Simulation summary

When substitutional Si on the W site in amorphous WN (average over sites) is calculated with RPBE on r2SCAN geometries (remark: not checked against measurements; a learned potential made the glass), the formation energy of the substitutional atom, bulk Si and W references is 0.37 eV.
We ran r2SCAN on Sb at the Σ5 (210)[001] symmetric tilt grain boundary in fcc Cu (substituting for Cu 1.7 Å from the boundary plane, one solute atom per 0.86 nm²) (remark: this method missed its lab check) and found that its E_seg vs. substitutional solute in bulk Cu (E_seg < 0: segregation favored) is -0.55 eV.
When a C atom (bonded to 2 H and 2 C; one of 2 alike) of intact adsorbed BuNH2 on amorphous Al2O3 with 7.2 OH groups/nm² (areal coverage of 0.90 per square nanometer) is calculated with r2SCAN+rVV10 (remark: one small patch, and a learned potential made the glass; the surface is metastable, as it has a lower form), the min. C-H bond distance is 1.09 Å, the longest C–H bond length is 1.10 Å, the lower end of the C–C bond-length range is 1.52 Å, the longest C-C bond distance is 1.53 Å and the height z (z = 0 at the top heavy atom of the adsorbate-free surface) is 0.7 Å.
When Mo(111) with adsorbed N2H4 is calculated with detailed balance with unit sticking on r2SCAN+rVV10//rev-vdW-DF2 (remark: the same calculation in rev-vdW-DF2 missed its lab check on binding energies), the log10(k_des/s⁻¹) at 200 °C is 0.4, the log10(k_des/s⁻¹) at 300 °C is 3.2 and the log10(k_des/s⁻¹) at 400 °C is 5.2.
When an N atom (in C6H18N3Sn; bonded to 2 C and Sn, and to Ir of the surface; one of 2 alike) of reacted Sn(NMe2)4 (split into C6H18N3Sn (on Ir) and C2H6N (on Ir)) on bare Ir(111) (coverage 0.98 per nm²) is calculated with PBEsol ΔSCF on r2SCAN+rVV10 geometries (remark: its lab check passed, but had no case like this; other products may be lower), the N 1s binding energy (referenced to the Fermi level, calibrated to one measured line) is 398.73 eV.
We ran HSE06 on r2SCAN geometries on an O atom (bonded to 4 In; 3.06 Å from the defect) at an O vacancy (charge 0; the missing O was bonded to 4 In; nearest metals In at 1.9 Å, In at 2.1 Å, In at 2.3 Å, In at 2.3 Å and In at 3.4 Å) in amorphous In-Ga-Zn oxide (In:Ga:Zn = 10:1:1) (remark: such values missed their lab check; a learned potential made the glass) and found that its C_Q(¹⁷O) is 2.18 MHz.
When a phosphorus dopant on an oxygen site (P(O)) in α-quartz SiO2 (P3_221) is calculated with r2SCAN with HSE06 band edges (remark: a charge may not be stable; the host's gap may be too narrow; this method missed its lab check), the (+1/0) charge transition level above the VBM is 2.11 eV and the (+1/0) charge transition level below the CBM is 5.68 eV.
We ran r2SCAN+rVV10 on monolayer MoS2, after replacing 0.7 S per nm² by 2 O each (1.40 nm² cell) and found that its Q_Bader (mean) of added O bound to 3 Mo is -1.05 e and its mean bonded O-Mo interatomic distance, added O attached to 3 Mo is 2.081 Å.
When a pair made of fluorine at an interstitial site and a boron dopant on a gallium site (F(i)–B(Ga)) in wurtzite GaN (most stable geometry for each charge state) is calculated with HSE06 (remark: not checked against measurements), the algebraically smallest eigenvalue of P_ij, the elastic dipole tensor, in the 0 charge state (positive if the crystal expands) is -9.3 eV, the intermediate eigenvalue of the elastic dipole tensor in charge state 0 (positive for lattice expansion) is -6.5 eV and the elastic dipole tensor, max. principal value (q = 0, > 0 for expansion) is 18.4 eV.
When Sn(NMe2)4 adsorbed on β-Si3N4(0001) with 6.0 NH2 and 6.0 NH per nm² (adsorbed as the whole molecule, 0.67 per square nanometre) is calculated with HSE06-D3//r2SCAN+rVV10 (remark: not checked against measurements), the E_ad (negative values indicate attraction to the surface) is -0.96 eV.
We ran RPBE ΔSCF on r2SCAN+rVV10 geometries on a Cl atom (in Cl3W; bonded to W, and to 2 Ru of the surface) of the adsorbed product of the step WCl4* → WCl3* + Cl* (earlier: WCl5 dissociates at its bond to Cl) on clean Ru(0001) surface (areal coverage of 0.99 per square nanometer) (remark: not checked against measurements; the product may have lower forms) and found that its Cl 2p3/2 binding energy shift relative to Cl bonded to H in gas-phase HCl (work function of the adsorbate-free surface added) is -3.46 eV.
When the (213) surface of NbAl3 (I4/mmm) (outer planes as cut: Al/Nb/Al/Al at depths of 0.0/0.4/0.7/1.1 Å, axes: 3.8 × 3.8 × 8.6 Å) is calculated with optB88-vdW//rev-vdW-DF2 (remark: not checked against measurements), the surface formation energy (at mid-range chemical potentials) is 2.06 J m-2.
We ran r2SCAN+rVV10 on the etch step *OH + *OH → *O + H2O(g) (H2O forming from OH and a neighbouring OH; once the site has reacted with 2 HBr) on SrO termination of the clean tetragonal SrTiO3(001) surface (1.21 nm² supercell) (remark: not checked against measurements; the product is barely a minimum) and found that its product desorption energy is 1.13 eV.
We ran ωB97M-V//PBE0-D3(BJ) on the gas-phase reaction SeMe(NEt2) → SeMe + NEt2 (remark: not checked against measurements) and found that its bond-breaking enthalpy at 298 K is 191.9 kJ mol⁻¹, its G(products) − G(reactants) at 298 K and 1 bar is 139 kJ mol⁻¹, its G(products) − G(reactants) at 500 K and 1 bar is 102 kJ mol⁻¹ and its G(products) − G(reactants) at 700 K and 1 bar is 66 kJ mol⁻¹.
When a Ga atom (bonded to 3 C) of gaseous triethylgallium (GaEt3) (isolated molecule) is calculated with HSE06 ΔSCF on r2SCAN+rVV10 geometries (remark: its lab check passed, but lacked some of these elements; its calibration, in a metal, may not carry over), the binding energy E_b of the gallium 2p3/2 level with respect to the vacuum level on a scale anchored to one measured peak is 1122.77 eV.
We ran PBEsol on the band of the rock of CH3 bonded to C (mixed with the C-C stretch of CH3 bonded to C; N-C stretch of CH3 bonded to N; the 3rd highest in wavenumber of 4 such; 2 modes per cell) at the reacting site after the step Hf(NEtMe)4 → Hf(NEtMe)3* + NEtMe* on bare buckled-dimer Si(100)-p(2×2) surface (1.2 nm² surface cell) (remark: the product may have lower forms) and found that its mean harmonic wavenumber weighted by IR intensity is 998 cm^-1.
When a (101) twin grain boundary in MnP-type NiSi decorated with interstitial N atoms (number of solute atoms per unit GB area = 1.98 nm⁻²) is calculated with LAK + Landauer transport (remark: the same calculation in r2SCAN missed its lab check on pure metals' clean boundaries; a lower structure may exist; may not be converged), the solute contribution to the specific grain boundary resistance is 1.17 fΩ m², the area-specific resistance is 2.93 fΩ m², the average probability of electron reflection is 64.5 % and the Landauer conductance per unit cross-sectional area is 0.2202 ×10¹⁵ S/m².
When the precursor complex in the gas-phase ligand metathesis of RhCl(PF3)2 with Zn(C2H5)2 giving Rh(C2H5)(PF3)2 and Zn(C2H5)Cl (singlet spin state) is calculated with ωB97X-D3(BJ), the Rh–H Mayer bond order (longer extra bond linking the reactants) is 0.16 and the Hirshfeld group charge Q of the atoms originating from the first reactant is 0.04 e.
We ran transition-state theory on rev-vdW-DF2//r2SCAN+rVV10 on (benzene)(1,3-cyclohexadiene)ruthenium adsorbed on a full inhibitor layer of bis(dimethylamino)dimethylsilane (bound by SiMe2(NMe2)2 → SiC4H12N* + C2H6N*; 1.1 per nm²), less one molecule per cell, on bare (100) face of TiN (surface cell area 1.78 nm²) (remark: not checked against measurements; with estimated vibrations) and found that its Arrhenius activation energy for molecular desorption (250 °C) is 0.68 eV, its decadic logarithm of the molecular desorption rate constant in s⁻¹ at 150 °C is 9.8, its decadic logarithm of the molecular desorption rate constant in s⁻¹ at 250 °C is 11.4 and its decadic logarithm of the molecular desorption rate constant in s⁻¹ at 350 °C is 12.4.
When gaseous TiOF (name: fluorooxotitanium) is calculated with binary-encounter-Bethe (BEB) theory on Hartree-Fock orbitals with an ωB97M-V threshold (remark: not checked against measurements; its ionization threshold is unsure; Hartree-Fock's electronic state may differ from DFT's), the total electron-impact ionization cross section Q_ion(70 eV) is 5.94 Å², the total electron-impact ionization cross section Q_ion(100 eV) is 6.14 Å², the total electron-impact ionization cross section Q_ion(200 eV) is 5.40 Å², the total electron-impact ionization cross section Q_ion(500 eV) is 3.47 Å² and the total electron-impact ionization cross section Q_ion(1000 eV) is 2.18 Å².
We ran RPBE on r2SCAN+rVV10 geometries on a shorted capacitor of wurtzite AlN (0001) between Ti-ended TiN(111) electrodes (8 cation planes thick, rock-salt TiN strained to fit the film, abrupt single-domain model) (remark: the same calculation in r2SCAN+rVV10 missed its lab check; sensitive to spin; includes any change in the interface's bonding) and found that its change in the interfacial barrier E_C − E_F on ferroelectric switching (P away from minus toward the electrode) is -0.32 eV.
When an interstitial C defect in the near-interface region of a SiO2/4H-SiC(11-20) stack (0.9 Å into the amorphous SiO2 from interface 1, bonded to 1 C + 1 O at charge +2, bonded to 1 O at charge -2, Fermi level at the VBM of 4H-SiC, against graphite) is calculated with HSE06 (remark: one site in one model; includes a wider rearrangement of the stack; the defect moves or rebonds away from this site; not checked against measurements), the E^f (q = 0) is 1.13 eV.
When the gas-phase dissociation SiCl(OMe)3 → Si(OMe)3 + Cl is calculated with r2SCAN-D4//ωB97X-D3(BJ) (remark: not checked against measurements), the BDE at 0 K is 5.03 eV.
When gaseous Al(NMe3) (name: (trimethylamine)aluminium) is calculated with ωB97M-V without VV10//ωB97X-D3(BJ), the permanent dipole moment is 4.93 D.
We ran HISS on N on O's site in amorphous InGaZnO4 (at an O site originally bonded to Zn at 1.97 Å, In at 2.06 Å, In at 2.20 Å, In at 2.21 Å, Fermi level at the conduction band minimum, against ½N2 and ½O2) (remark: a learned potential made the glass; not checked against measurements, and a related check on crystals missed; one site in one model) and found that its defect formation energy E^f[X^q] for q = +1 is 7.35 eV and its defect formation energy E^f[X^q] for q = -1 is 3.56 eV.
When a pair made of nitrogen at an interstitial site and hydrogen at an interstitial site (N(i)–H(i)) in baddeleyite-type HfO2 (spin state with total moment 0 μB for defect charge 0 and 1 μB for defect charge -1) is calculated with HISS (remark: a lower electronic state was found; one charge is never the lowest (negative U); the host also self-traps holes; such values missed their lab check), the vertical luminescence energy for valence-band hole capture, initial defect charge -1 is 1.16 eV.
When gaseous ZrCl3(OAc) (name: (acetato)trichlorozirconium) is calculated with binary-encounter-Bethe (BEB) theory on Hartree-Fock orbitals with an ωB97M-V threshold (remark: not checked against measurements; Hartree-Fock's electronic state may differ from DFT's), the maximum total electron ionization cross section σ_max is 18.5 Å² and the peak position of the electron-impact ionization cross section is 80 eV.
We ran HSE06 (relaxed in HSE06) on a +2 charged peroxide defect (self-trapped holes) in amorphous indium gallium zinc oxide (In:Ga:Zn = 1:3:6) (residing within a few Å of oxygen at the upper edge of the valence band, initially 1.95, 1.96, 2.04 and 2.06 Å from its bonded zinc atoms) (remark: a learned potential made the glass; not checked against measurements, and a related check on crystals missed; one site in one model) and found that its effective U parameter (correlation energy) is -0.56 eV.
When thiophene adsorbed on diamond(100)-(2×1), with one H on each dimer atom (adsorbed as the whole molecule, 0.99 per square nanometre) is calculated with r2SCAN+rVV10, the adsorbate charge state from Bader charge analysis (net charge, electron gain negative) is 0.01 e and the vacuum energy level shift on adsorption is -0.02 eV.
When a surface Rh atom (bonded to 9 Rh, and to 2 C of the adsorbate; 0.2 Å above the adsorbate-free surface's top heavy atom; one of 2 alike) beside the adsorbed product of the step RuCp2 → Ru(C5H5)* + C5H5* on clean Rh(111) surface (areal coverage of 1.01 per square nanometer) is calculated with r2SCAN ΔSCF on r2SCAN+rVV10 geometries (remark: its lab check passed, but had no case like this; the product may have lower forms), the Rh 3d5/2 binding energy (referenced to the Fermi level, calibrated to one measured line) is 307.21 eV, the Rh 3d5/2 BE shift from the substrate signal is -0.01 eV, the initial-state Rh 3d5/2 chemical shift referenced to the substrate signal is -0.25 eV and the relaxation contribution to the Rh 3d5/2 chemical shift with respect to the substrate peak is 0.24 eV.
When germanium-doped R3m InGaZnO4 with a dopant concentration of 3.1×10²¹ cm⁻³ (25% of the indium sites) (gallium and zinc occupying different crystal layers, neutral dopant superlattice, r2SCAN cell parameters of the undoped host, SOC excluded) is calculated with r2SCAN (remark: the same calculation in HSE06 missed its lab check), the calculated bandgap shift of the undoped host with the same number of added electrons and a uniform compensating background is -0.003 eV, the optical band gap widening (undoped host, same electron concentration, jellium background) is 1.999 eV, the optical effective mass m*_opt of the dopant-free host with as many extra electrons and a uniform neutralizing background is 0.656 m_e and the unscreened free-carrier plasma energy of the undoped crystal with as many electrons and a uniform neutralising background is 2.54 eV.
When the entrance-channel complex of the gas-phase Mo(CO)5 + Si(NH2)(OSiH3)3 → MoH(NHSi(OSiH3)3)(CO)5 reaction (singlet; second reactant: a molecular model of an amino group on oxide; surface modeled: silicon oxynitride) is calculated with ωB97X-D3(BJ), the H-N internuclear distance for the bond broken in going from reactants to products is 1.01 Å, the MBO of the H–N bond that breaks in the reaction is 0.91, the molybdenum–hydrogen distance for the bond that the reaction forms is 2.83 Å, the MBO(Mo–H) for the bond formed during the reaction is 0.03, the molybdenum–nitrogen distance for the bond that the reaction forms is 2.36 Å and the MBO(Mo–N) for the bond formed during the reaction is 0.34.